First-principles data

compound, space group, system, theory, result
Zr3SnN, Cmcm, -, r2SCAN+SOC, average DOS within approximately ±0.4 eV of the Fermi level 0.467 states/eV per atom
Ta2Se, P4/nmm, "Gd substituting for Ta (14-fold site), 1 in 16", HSE06+D3(BJ), average DOS within approximately ±0.4 eV of the Fermi level 0.361 states/eV per atom; spin polarisation of the electronic states near the Fermi level -0.82 %
Ta2W, C2/m, -, DFT (r2SCAN), average DOS within approximately ±0.4 eV of the Fermi level 0.923 states/eV per atom
MnCo2Bi3S6, C2/m, -, HISS, average DOS within approximately ±0.4 eV of the Fermi level 0.184 states/eV per atom; spin polarisation of the electronic states near the Fermi level 36.22 %; maximum atom-resolved spin moment 4.147 μB
CrMnSe4, -, "neutral manganese antisite on the chromium site in a sheet, 36-atom supercell", DFT (r2SCAN), average DOS within approximately ±0.4 eV of the Fermi level 0.298 states/eV per atom; spin polarisation of the electronic states near the Fermi level 56.67 %; total spin moment per cell 32.72 μB; maximum atom-resolved spin moment 3.316 μB
Fe4RhPt, F-43m, "neutral Fe-on-Rh antisite, 24-atom cell", hybrid DFT (HSE06), average DOS within approximately ±0.4 eV of the Fermi level 0.452 states/eV per atom; spin polarisation of the electronic states near the Fermi level -50.87 %; total spin moment per cell 53.72 μB; maximum atom-resolved spin moment 3.460 μB
Ca2Ir4InGe3, P-4m2, "As substituting for Ge (4-fold site), 16.7% As", DFT (PBEsol), average DOS within approximately ±0.4 eV of the Fermi level 0.440 states/eV per atom
ε-Fe5Al8, -, "substitutional titanium on the iron site (12-fold site), 1 out of 10", DFT (r2SCAN), average DOS within approximately ±0.4 eV of the Fermi level 0.435 states/eV per atom; spin polarisation of the electronic states near the Fermi level -26.31 %; total spin moment per cell 18.37 μB; maximum atom-resolved spin moment 2.614 μB
HfRuCo2B, P2/m, "substitutional silver on the ruthenium site, 1 out of 6", DFT (PBEsol), average DOS within approximately ±0.4 eV of the Fermi level 0.489 states/eV per atom; spin polarisation of the electronic states near the Fermi level -17.00 %; total spin moment per cell 2.822 μB; maximum atom-resolved spin moment 0.343 μB
RuB, P-6m2, "Cd substituting for Ru, 1 in 18", DFT (PBEsol), average DOS within approximately ±0.4 eV of the Fermi level 0.359 states/eV per atom
Pa3As4, I-43d, "substitutional silicon on the arsenic site, 1 out of 16", DFT (PBEsol), average DOS within approximately ±0.4 eV of the Fermi level 1.569 states/eV per atom
ScPdNi4, F-43m, -, hybrid DFT (HSE06), average DOS within approximately ±0.4 eV of the Fermi level 0.666 states/eV per atom
Mg4Zn3, P63/m, -, PBEsol+D3(BJ), average DOS within approximately ±0.4 eV of the Fermi level 0.317 states/eV per atom
Sc6In2N, Fm-3m, -, r2SCAN+D3(BJ)-ATM, average DOS within approximately ±0.4 eV of the Fermi level 0.886 states/eV per atom
LuAu3, Pmmn, -, hybrid DFT (HSE06), "average DOS within approximately ±0.4 eV of the Fermi level 0.314 states/eV per atom; Voigt–Reuss–Hill shear modulus 36.24 GPa; E_Hill 98.57 GPa; ν (Hill average) 0.360; speed of sound (longitudinal, polycrystalline) 3.164 km s⁻¹; isotropic aggregate VS 1.480 km s⁻¹"
Y8As3Te4Se, R-3m, "neutral vacant arsenic site, 32-atom supercell", r2SCAN+SOC, average DOS within approximately ±0.4 eV of the Fermi level 0.424 states/eV per atom